Calculated properties

## Na3B7O12 (#2)
r2SCAN results
bulk over shear modulus: 1.44
longitudinal sound speed: 5.69 km/s
transverse sound speed: 3.42 km/s
mean sound speed: 3.78 km/s
Debye temperature: 512 K
minimum lattice thermal conductivity: 1.4 W/(m K)

## Y3Cu2Al (#123)
r2SCAN results
remark: metallic, and in good metals electrons carry most of the heat
bulk over shear modulus: 1.90
longitudinal sound speed: 4.75 km/s
transverse sound speed: 2.64 km/s
mean sound speed: 2.94 km/s
Debye temperature: 314 K
minimum lattice thermal conductivity: 0.72 W/(m K)

## Ca5Mg4Ag (P4/mmm)
r2SCAN results
remark: metallic, and in good metals electrons carry most of the heat
bulk over shear modulus: 2.02
longitudinal sound speed: 4.59 km/s
transverse sound speed: 2.51 km/s
mean sound speed: 2.80 km/s
Debye temperature: 268 K
minimum lattice thermal conductivity: 0.55 W/(m K)

## Sr2Nb2O7 (#12)
r2SCAN results
bulk over shear modulus: 3.67
longitudinal sound speed: 5.23 km/s
transverse sound speed: 2.34 km/s
mean sound speed: 2.64 km/s
Debye temperature: 300 K
minimum lattice thermal conductivity: 0.81 W/(m K)

## Cr4GaAl (P4/mmm)
r2SCAN results
remark: metallic, and in good metals electrons carry most of the heat
bulk over shear modulus: 0.98
longitudinal sound speed: 6.31 km/s
transverse sound speed: 4.15 km/s
mean sound speed: 4.54 km/s
Debye temperature: 569 K
minimum lattice thermal conductivity: 1.4 W/(m K)

## C14H18O10S2 (P-1)
r2SCAN+rVV10 results
bulk over shear modulus: 1.77
longitudinal sound speed: 3.88 km/s
transverse sound speed: 2.20 km/s
mean sound speed: 2.45 km/s
Debye temperature: 341 K
minimum lattice thermal conductivity: 1.0 W/(m K)

## C13H14Cl2SiZr (P-1)
r2SCAN+rVV10 results
bulk over shear modulus: 1.67
longitudinal sound speed: 3.55 km/s
transverse sound speed: 2.05 km/s
mean sound speed: 2.27 km/s
Debye temperature: 307 K
minimum lattice thermal conductivity: 0.87 W/(m K)

## La4RhZn (F-43m)
r2SCAN results
remark: metallic, and in good metals electrons carry most of the heat
bulk over shear modulus: 2.92
longitudinal sound speed: 3.15 km/s
transverse sound speed: 1.53 km/s
mean sound speed: 1.71 km/s
Debye temperature: 166 K
minimum lattice thermal conductivity: 0.36 W/(m K)

## PdCu3Al2 (#70)
r2SCAN results
remark: metallic, and in good metals electrons carry most of the heat
bulk over shear modulus: 3.99
longitudinal sound speed: 5.26 km/s
transverse sound speed: 2.28 km/s
mean sound speed: 2.57 km/s
Debye temperature: 327 K
minimum lattice thermal conductivity: 0.99 W/(m K)

## MnRhTe (#216)
r2SCAN results
remark: metallic, and in good metals electrons carry most of the heat
bulk over shear modulus: 3.83
longitudinal sound speed: 4.34 km/s
transverse sound speed: 1.91 km/s
mean sound speed: 2.16 km/s
Debye temperature: 239 K
minimum lattice thermal conductivity: 0.63 W/(m K)

## KNaMnO2 (#66)
r2SCAN+U results
bulk over shear modulus: 2.01
longitudinal sound speed: 5.47 km/s
transverse sound speed: 2.99 km/s
mean sound speed: 3.34 km/s
Debye temperature: 399 K
minimum lattice thermal conductivity: 1.0 W/(m K)

## Sr2MnHfS5 (#36)
r2SCAN results
bulk over shear modulus: 1.67
longitudinal sound speed: 4.17 km/s
transverse sound speed: 2.41 km/s
mean sound speed: 2.67 km/s
Debye temperature: 279 K
minimum lattice thermal conductivity: 0.61 W/(m K)